Simulation summary

Sc3Ru3Ge2Si in P-62m
functional: PBEsol
E_form: -0.93 eV atom⁻¹

In2AlGa5Sb2As6 in Fmm2, no. 42
functional: mBEEF
E_form: -0.33 eV atom⁻¹